Calculated properties

When hexagonal zinc selenide is calculated with PET-OMat-S (machine-learned potential), the C44 is 22.94 GPa, the Poisson's ratio (Voigt–Reuss–Hill average) is 0.293, the longitudinal wave speed c_L in a polycrystal is 4.248 km/s, the isotropic aggregate V_S is 2.297 km/s and the Debye temperature Θ_D from the average sound velocity is 265.9 K. Experimentally, ZnSe (F-43m) has a Poisson's ratio of 0.28 (polycrystal, CVD), a longitudinal speed of sound of 4.37 km/s and a transverse speed of sound of 2.46 km/s. Experimentally, ZnSe (cubic, F-43m) has a Debye temperature of 270 K (single crystal).
When Sn5Ge2Si5 (No. 156) is calculated with PET-OMat-S (machine-learned potential), the C44 is 20.30 GPa.
When Mn2HgS3 (No. 156) is calculated with MACE-MPA-0 (machine-learned potential), the C44 is 9.22 GPa.
When ZnHgSe2 (No. 115) is calculated with PET-OMAD-S (machine-learned potential), the C44 is 29.33 GPa, the Poisson's ratio (Voigt–Reuss–Hill average) is 0.335, the longitudinal wave speed c_L in a polycrystal is 3.468 km/s, the isotropic aggregate V_S is 1.729 km/s and the Debye temperature Θ_D from the average sound velocity is 196.5 K.